Simulation summary

According to HSE06@PBE, a neutral W-on-Mo antisite (site 3 of 3) in WMo3Se4Te4 (space group P3m1) (36-atom cell) has a calculated max. energy gap near E_F of 0.894 eV and a calculated E_gap (HOMO-LUMO) of 0.894 eV.